Task: estimate the rev-vdW-DF2 result for Ni(acac)2 adsorbed on Al/Ni-terminated NiAl(110) precovered with 12.2 Al per nm² (1.64 nm² cell, acac: acetylacetonate) (remark: an adsorbed state may be short-lived).
Answer: largest Ni-O bond length inside the adsorbate 2.09 angstrom